Calculated properties

We ran PET-OMAD-S (machine-learned potential) on Mg7S2Se3Te2 [R3m] and found that its elastic stiffness constant C44 is 10.08 GPa, its ν_VRH is 0.369, its longitudinal wave velocity of the polycrystalline aggregate is 4.323 km s⁻¹, its transverse sound velocity vt of the polycrystalline aggregate is 1.969 km s⁻¹ and its Debye temperature (elastic) is 220.5 K.

We ran PBEsol on LuScCu2O2S2 [P4mm] and found that its elastic stiffness constant C44 is -1.41 GPa.